Computed values

Compound  Symmetry  Case  Method  Remark  Result
HfTi2GaB  P4/mmm  -  PET-OMat-S (machine-learned potential)  -  formation energy -0.39 eV/atom
Nb3B4  Immm  -2.4% biaxial strain in the (100) plane  mBEEF  -  DOS near E_F (about ±0.2 eV) 0.267 states/eV per atom; strain energy 25.50 meV atom⁻¹; average of the two in-plane principal stresses (tension taken as positive) -16.93 GPa
In2Ga2SeS3  Pm  -  PBEsol  -  V/N 27.7 Å³/atom
SnSSe  I41md  +1% uniaxial strain along [110]  r²SCAN  -  lowest optical-branch frequency at the BZ center (negative for an imaginary mode) 56.01 cm^-1; mean κ_lat (T = 300 K) 4.307 W/m-K; lattice thermal conductivity perpendicular to the c axis at 300 K 4.356 W/m-K; κ_L along the c axis at 300 K 4.209 W/m-K; average κ_L at 300 K (isotopically pure) 4.361 W/m-K
ordered In0.5Al0.5P0.5As0.5  R3m  -  AM05  -  calculated smallest direct gap 1.167 eV
Ti2N  P63/mmc  -  SevenNet-0 (machine-learned potential)  -  G_Hill 70.18 GPa; isotropic Young's modulus in the Voigt–Reuss–Hill (VRH) scheme 182.4 GPa; C11 306.3 GPa; C12 115.2 GPa; C13 53.76 GPa; C33 309.7 GPa
BaSr4N2Se2  C2/m  -  PBEsol  -  lowest optical-branch frequency at the BZ center (negative for an imaginary mode) 34.27 cm^-1
MgPd5  Cmmm  -1.2% biaxial strain in the (001) plane  PET-MAD-S 1.6 (machine-learned potential)  without LO-TO splitting  highest Γ-point phonon frequency 276 cm^-1
GeSn  Pmma  on the lattice of SiSn  HSE06  -  DOS near E_F (about ±0.2 eV) 0.020 states/eV per atom
BaMgAg2V2O8  P-3  -  HSE06  -  calculated band gap E_g 4.37 eV
D022 niobium trialuminide  -  -1.6% biaxial strain in the (110) plane  PBEsol  -  V/N 15.2 Å³/atom
ordered Ga0.5Al0.5N  Pmmn  -3% biaxial strain in the (100) plane, other dimensions held  PBEsol  -  strain energy 35.08 meV atom⁻¹; average of the two in-plane principal stresses (tension taken as positive) -22.47 GPa
ordered Cd0.5Zn0.5Te  Pmm2  +1% biaxial strain in the (001) plane  HSE06  without LO-TO splitting  highest Γ-point phonon frequency 185 cm^-1
zirconium monoarsenide  R3m  -  HSE06  doubtful: it includes the strain energy of another functional's geometry  formation energy -1.31 eV/atom
Pt3TeS5  Cm  -  r²SCAN+D3(BJ)  -  DOS near E_F (about ±0.4 eV) 0.151 states/eV per atom
YNi4Si  Cmmm  on the lattice of YNi4Al  r²SCAN  -  nearest-neighbor distance averaged over all atoms 2.475 Å; mean distance between the silicon site and the 8 closest atoms 2.411 Å